Mg3Zn2HgO6 in C2, #5 | revPBE+D3(BJ) (remark: doubtful: it includes the strain energy of another functional's geometry) | energy of mixing from MgZnO2 and MgHgO2 in the P-4m2 structure 1.419 meV/atom